First-principles data

compound & system & functional & remark & log10 of the rate constant of crossing the barrier in s⁻¹ (25 °C) & log10 of the rate constant of crossing the barrier in s⁻¹ (250 °C) & log10 of the rate constant of crossing the barrier in s⁻¹ (600 °C) \\
\hline
SiO$_{2}$ (amorphous, F coverage 4.1 nm⁻²) & etch step (*O)SiF3 + *Si-F → *O-*Si + SiF4(g) (SiF4 leaving, with a neighbour's F; once the site has reacted with 2 HF), initial d(Si-F) = 1.56, 1.57, 1.57 Å and d(Si-O) = 1.60 Å at the reacting Si, 1.60 Å bond broken, cell area 1.45 nm² & transition-state theory on HSE06-D3(BJ)//r2SCAN+rVV10 & r2SCAN+rVV10 missed its lab check on barriers; one patch of a glass that a learned potential made; one site of one small amorphous model; the surface is metastable, as it has a lower form & -48.1 & -22.6 & -9.1 \\